Calculated properties

Ga3AsP2O12 [C2], +1.6% biaxial strain in the (100) plane by r2SCAN => static dielectric constant κ 5.6
NbTiV2Si4 [Pmmm], +1% biaxial strain in the (010) plane by PET-OMat-S (machine-learned potential) => atomic volume 14.3 Å³ per atom
Al2Ga4P3As3 [P1], -3% uniaxial strain along [010] by PBEsol => harmonic average of the effective mass of holes over crystal directions 0.195 m0, E(ε) − E(0) 7.376 meV per atom, axial stress under uniaxial loading (tensile positive) -3.623 GPa
W4Ti [R-3m] by EAM (force field) => atomic volume 16.3 Å³ per atom